DFT results

Formula & Space group & System & Method & Remark & Result \\
\hline
a single Al adatom on Pt(111) & - & unreacted with the surface & DFT-PBEsol & the same calculation in r2SCAN+rVV10 missed its lab check & energy required to remove the adatom from the surface to vacuum as a free atom 5.18 eV \\
amorphous In-Ga-Zn-O (In:Ga:Zn = 10:1:1) & - & In atom (bonded to 6 O; 3.92 Å from the defect) at interstitial H (charge -1; as H on metal; nearest metals In at 1.8 Å, In at 2.1 Å, Ga at 2.9 Å, In at 3.6 Å and In at 3.7 Å) & LAK on r²SCAN geometries & such values missed their lab check, which had only other elements; a learned potential made the glass; usually not the lowest form at this charge & ¹¹⁵In quadrupolar coupling constant C_Q 174 MHz \\
gas-phase dissociative electron attachment e⁻ + HCOF → FCO⁻ (much stretched) + H & - & - & ωB97M-V//ωB97X-D3(BJ) & not checked against measurements & thermochemical threshold at 0 K 1.92 eV \\
As(OEt)3 adsorbed on hydroxylated α-Al2O3(0001), with 15.3 bridging OH per nm² & - & molecularly adsorbed at 0.73 per nm² & r²SCAN+rVV10 & - & total Bader charge summed over the adsorbate atoms, net of nuclear charge 0.00 e; ΔE_vac on adsorption 0.04 eV \\
clean NiSi(010) facet (space group No. 62 in the Pnma setting, shortest lattice vector b) & - & MoCl5 adsorbed on a full inhibitor layer of aniline (bound by aniline → C6H6N* + H*; 2.7 per nm²), 1.13 nm² supercell & rev-vdW-DF2//r²SCAN+rVV10 & not checked against measurements; the slab has a lower form & molecular adsorption energy, E(surface + molecule) − E(surface) − E(molecule) -2.04 eV \\
O atom elimination from CoOCl2 upon gas-phase electron capture to leave the CoCl2⁻ anion & - & - & PBE0-D3(BJ)//ωB97X-D3(BJ) & not checked against measurements & thermochemical threshold at 0 K -0.76 eV \\
reaction H2* → 2 H* on Ru(0001) precovered with 1.3 chd per nm² & - & 1.59 nm² cell, chd: 1,3-cyclohexadiene & r²SCAN+rVV10//rev-vdW-DF2 & the same calculation in rev-vdW-DF2 missed its lab check on clean surfaces' barriers; the search may have missed a lower arrangement of the layer; the clean surface's cell may differ in width & change in apparent activation energy relative to the clean surface, both measured from the gas phase 0.20 eV \\
hydroxylated m-HfO2(-111) with 2.3 terminal and 2.3 bridging OH groups per nm² & - & band of the O-H stretch of hydrogen-bonded OH bonded to two Hf (the lower in wavenumber of 2 such; one mode per cell) at the reacting site after the step O-H* + HfI4 → O-HfI3* + HI, cell area 1.3 nm² & r²SCAN+rVV10 & such values missed their lab check in r2SCAN+rVV10; the product may have lower forms & harmonic normal-mode frequency 2973 1/cm; harmonic band position after H → D exchange 2170 1/cm \\
amorphous In-Ga-Zn-O (In:Ga:Zn = 1:1:4) & - & O atom (bonded to 2 In, 1 Ga and 1 Zn at 1.83 to 2.55 Å), pristine, quenched model 3 & r²SCAN with semicore states & such values missed their lab check; a learned potential made the glass & oxygen-17 quadrupolar coupling C_Q 3.20 MHz \\
bare TiN(100) surface & - & C atom (bonded to N and 2 C; 3.3 Å above the adsorbate-free surface's top heavy atom) of intact adsorbed benzotriazole, coverage = 0.86/nm2 & PBEsol ΔSCF on r²SCAN+rVV10 geometries & its lab check passed, but had no case like this & C 1s binding energy (referenced to the Fermi level, calibrated to one measured line) 286.08 eV \\
H2O2-mediated oxidation of the Ge–Ge bond of Ge(SiH3)2(OH)-GeH3 (a molecular model of SiGe) in water & - & extra explicit H2O: 3, etchant: 1 mol/L, mechanism: one-step oxidation & ωB97M-V/SMD//B3LYP-D4 & this method missed its lab check; B3LYP-D4 and ωB97M-V disagree, so the saddle may be misplaced; probably too high, as this functional overestimates saddles with a long O-O bond; ωB97M-V's barriers for Ge and SiGe are far above those from measured etch rates & overall free-energy barrier ΔG‡ (25 °C, largest climb from the reactants or any earlier minimum) 163.4 kJ mol⁻¹; log10 k (Eyring, per bond, k in s⁻¹, 25 °C, 1 M etchant) -15.8; log10 of the bimolecular Eyring rate constant per bond (L mol⁻¹ s⁻¹, 25 °C, dilute limit) -15.8 \\
AlRu & Pm-3m & under hydrostatic tension & DFT-r2SCAN & run without spin, though a magnetic state lies lower at the highest stress; past the first instability in r2SCAN & strain energy at 12% mean linear strain 807.3 meV/atom; strain energy at 14% mean linear strain 1034.1 meV/atom; strain energy at 16% mean linear strain 1271.9 meV/atom; strain energy at 18% mean linear strain 1516.9 meV/atom; strain energy at 20% mean linear strain 1765.5 meV/atom \\
CsCl-type PdLu & Pm-3m & - & RPBE + Boltzmann transport & the same calculation in r2SCAN missed its lab check & ρph(295 K) 7.83 μΩ-cm; ρph(373 K) 9.96 μΩ-cm; ρph(673 K) 18.1 μΩ-cm \\
β-Si3N4 & P63/m & P substituting for Si paired with B substituting for Si, charge +1, spin 1/2, about C1 symmetry, nucleus: B with 4 N at 1.56 to 1.71 Å, part of the defect, 1.71 Å from the atom with the most spin & PBEsol on HSE06 geometries & - & a_iso(¹¹B) -9.55 MHz; ¹¹B anisotropic hyperfine constant b (A∥ = a + 2b) 1.21 MHz; net unpaired spin inside the atomic Voronoi polyhedron -0.006 electrons \\
gaseous TaO(NH2)⁺ & - & doublet, cation of: amidooxotantalum & ωB97X-D3(BJ) & - & Ta-O internuclear distance 1.669 Å; Ta-N internuclear distance 1.900 Å; N-Ta-O bond angle 100 ° \\
polar orthorhombic Hf0.5Zr0.5O2 (space group Pca2_1) with 12.5% of the cations replaced by In and 12.5% by Nb & - & fully relaxed at zero stress, one Hf12Zr12In4Nb4O64 special quasirandom structure, uniform switching path that exchanges the polar and spacer layers & HSE06 on r²SCAN+rVV10 geometries & another path to the same state is lower & calculated band gap (at the transition state) 4.97 eV \\
[AlF6]³⁻ trianion in the aqueous phase & - & octahedral, S = 0 & ωB97M-V/SMD//B3LYP-D4 with no outer waters & - & ε_HOMO -10.406 eV; E_LUMO (possibly a diffuse state) 1.109 eV; gas-to-solution transfer energy (continuum solvent model) -1957.1 kJ mol⁻¹; magnitude of the dipole moment with the center of mass as origin 0.00 D \\
N on O's site in amorphous Ga-Zn oxide (Ga:Zn = 5:1) & - & at an O site originally bonded to Ga at 1.85 Å, Ga at 1.85 Å, Ga at 1.89 Å, Fermi level at the conduction band minimum, against ½N2 and ½O2 & HISS & a learned potential made the glass; not checked against measurements, and a related check on crystals missed; a single hole may be bound too weakly; one site in one model & formation energy at charge 0 4.83 eV \\
amorphous SiOCN containing 11 atomic percent hydrogen (modeled as Si40O40N18C10H14) & - & one HCl molecule & rev-vdW-DF2 on r²SCAN+rVV10 geometries & not checked against measurements; the glass is a bond-switching model; for the intact gas, which may also react with the glass & dissolution energy at the most favourable site (referenced to the free gas, negative for binding, 5-cell median) -0.56 eV \\
W2N & I41/amd & crystal structure from r2SCAN & DFT-r2SCAN & the lattice has imaginary phonons at 295 K in one or more functionals & ⟨vF⟩ 5.53 ×10⁵ m/s \\
amorphous In-Ga-Zn-O (In:Ga:Zn = 1:2:1) & - & O atom (neighbours Ga at 1.83 Å (which has 4 O), Zn at 1.96 Å (5 O), In at 2.14 Å (5 O)), no defects, quench #3, broadening = 1 eV, energy calibrated to expt. ZnO peak & LAK with a full core hole on r²SCAN geometries & such values missed their lab check; a learned potential made the glass & O K-edge onset energy (σ = 0.25 Mb) 531.99 eV; O K-edge XAS centroid (528–548 eV) 538.51 eV; X-ray absorption peak energy Ep (O K edge, 1st of 4 peaks) 534.1 eV; photon energy of O K-edge absorption peak 2 of 4 536.8 eV; O K-edge absorption peak energy (3rd of 4 peaks) 539.9 eV; O K-edge XANES peak energy (peak 4 of 4) 542.5 eV \\
a-InZnO (In:Zn = 1:3) & - & O atom (bonded to 1 In and 3 Zn; 2.92 Å from the defect) at an O vacancy holding one H (charge +1; as H on metal; the missing O was bonded to 3 In and 1 Zn; nearest metals Zn at 2.0 Å, In at 2.1 Å, In at 2.2 Å, In at 2.7 Å and Zn at 2.8 Å) & LAK on r²SCAN geometries & such values missed their lab check; a learned potential made the glass & oxygen-17 quadrupolar coupling C_Q 3.05 MHz \\
AlIr & Pm-3m & bound S–vacancy pair, with the vacancy on the Al site,, S neighboring 6 Ir and 2 Al, vacancy creation included, reference states: S2(g) for added S, elemental aluminum for removed Al & RPBE on rescaled r²SCAN geometries & not checked against measurements; the real crystal is probably full of vacancies, unlike this ideal one & dissolution energy neglecting zero-point vibrations 3.95 eV; impurity solution energy after r2SCAN zero-point correction 3.97 eV \\
gas-phase reaction Al(N(CH3)2)(CH3)2 → Al(N(CH3)2)(CH3) + CH3 & - & - & ωB97M(2)//PBE0-D3(BJ) & not checked against measurements & ΔHr(T = 298 K) 354.4 kJ mol⁻¹ \\
porous organosilica glass (SiCOH) with Me/Si = 2/3 (simulation cell: Si27C18O45H54) & - & one N2 molecule, diffusion bottleneck in a single cell, its center 2.87 Å from the closest atom of the guest-free glass, closest contact d(N–H) = 2.90 Å & r²SCAN+rVV10 & the glass is a bond-switching model; a lower path may be missing; the top is approximate, as no saddle converged & jump distance 3.8 Å; maximum net displacement of a glass atom in the jump over the barrier 0.4 Å; single-hop migration barrier from the shallower site (coarser settings) 0.02 eV; single-jump Ea from the more stable side (coarser settings) 0.03 eV \\
decomposition of surface-bound HCN to surface-bound CH and nitrogen adatom on W(110) & - & - & rev-vdW-DF2 & this method missed its lab check & forward activation barrier from the adsorbed reactant 0.97 eV; TS energy vs. gas-phase reactant -2.64 eV \\
In4IrBa & Pmma & structure optimized with r2SCAN, axes chosen so that a > c > b & DFT-r2SCAN & - & ρ₀λ product along a (constant mean free path approximation) 30.7 ×10⁻¹⁶ Ω m²; ρ₀λ product along b (constant mean free path approximation) 20.8 ×10⁻¹⁶ Ω m²; (ρ₀λ)_c, constant mean free path 39.9 ×10⁻¹⁶ Ω m²; ρλ (constant λ, from direction-averaged σ) 28.4 ×10⁻¹⁶ Ω m² \\
Mg-doped rutile TiO2 with 1 Mg replacing Ti and 1 O vacancy per 8 formula units & - & single-domain epitaxial (110) film at 0 K, biaxial strain of 0%, fixed cell, most stable of the arrangements tested, Cm phase, ideal rutile frame with a ≤ b & DFT (LDA) & the same calculation in r2SCAN+rVV10 missed its lab check; for one orientation of the dopants; the cell is polar, so this may be a frozen ferroelectric's response; undoped rutile TiO2 comes out much too soft & lowest principal static k-value 60.9; middle eigenvalue of ε_static 62.4; highest principal value of the static permittivity tensor 88.2 \\
Pd2Si & P-62m & off-stoichiometric, +0.2 at.% Pd & r²SCAN + transition-state theory with r²SCAN vibrations & this method missed its lab check on diffusion in compounds; a lower path may exist; may not be converged with the cell's size; the crystal distorts easily, so it may depend on the cell & Ea(Si, ⊥ c, 300 °C) for net transport, non-tracer 2.20 eV; activation volume for Si diffusion perpendicular to the c axis, net transport rather than tracer 0.80 atomic volumes \\
rutile TiO2 with 2 Al for Ti and 1 O vacancy in 8 formula units & - & lowest arrangement found, (100) film at -1% biaxial strain, space group P1 & r²SCAN+rVV10 & not checked against measurements & effective coordination number of Ti 5.4; max. Ti displacement from ideal site 0.44 Å; max. O displacement from ideal site 0.28 Å \\
ZnGaInO4 & P2/m & vacant Ga site paired with Hf substituting for In, Ga and Zn ordered in rows, charge -1, spin 1/2, on the In site with 6 O at a mean 2.19 Å, about C1 symmetry, nucleus: Ga with 5 O at 1.80 to 2.17 Å, 2.17 Å from the atom with the most spin & PBEsol on HSE06 geometries & - & nuclear quadrupole coupling constant (NQCC) of gallium-69 -15.7 MHz; net unpaired spin inside the atomic Voronoi polyhedron -0.006 electrons \\
(001)-oriented polar orthorhombic Hf0.5Zr0.5O2 (space group Pca2_1) between short-circuited titanium-terminated TiN(111) electrodes & - & 8 cation planes thick, ordered alloy, rock-salt TiN strained to fit the film, abrupt single-domain model, polarization counted from cubic fluorite, with 1/2 F added for each outermost cation at its top interface, polarized toward the top interface, at the interface that the polarization points away from & r²SCAN+rVV10 & not checked against measurements & film–electrode spacing, measured from the outermost cations to the first electrode plane 2.78 Å; electrode rumpling (first atomic layer) 0.17 Å; net Bader charge on the half of the electrode adjacent to the interface 6.14 e/nm²; mean Bader charge q_Bader of the film's outermost O -1.40 e; signed distance from the film's outermost cation plane to its outermost oxygen atom (outward positive) 1.67 Å \\